First-principles data

Task: estimate the rev-vdW-DF2 + harmonic transition-state theory result for inward diffusion of Cl at the Si-terminated tetragonal MoSi2(112) surface (1.2 Cl atoms/nm², from its most stable site on the surface to that up to 2.15 Å deep) (remark: not checked against measurements; a lower route may have been missed; rough, as the saddle is mainly a motion of other atoms; the saddle leads to a state with a displaced host atom).
Answer: log₁₀ rate constant (s⁻¹) at 200 °C -75.7, log₁₀ rate constant (s⁻¹) at 300 °C -60.5 and log₁₀ rate constant (s⁻¹) at 400 °C -49.8